Task: estimate the r2SCAN+rVV10 result for the reaction C(CH3)3* → H* + CH2C(CH3)2(g) (β-hydride elimination; the group's β H atom goes to the Ga atom that bore the alkyl) at a threefold atom at the trench's edge and the dimer atom that it bears (Ga-C(CH3)3 and bare As) on otherwise bare β2(2×4)-reconstructed GaAs(001) surface (lateral cell area of 2.55 nm²).
Answer: H–Ga distance for the bond formed in the reaction, in the product 1.55 Å